VASP (PBE) gives Bi in Si(001) exposed to Br at Δμ_Br = −0.1 eV a surface energy per unit area of 0.376 J m-2, a surface-clearing potential of -0.938 eV, a chemical-potential margin to the nearest phase boundary of 0.80 eV and a segregation energy (E_segr) of -1.85 eV.